Calculated properties

YGaSc3InN6 (Cm, #8) / LAK (remark: doubtful: it includes the strain energy of another functional's geometry) / mixing enthalpy with respect to Cm Y2Sc3InN6 and Cm Ga2Sc3InN6 9.032 meV per atom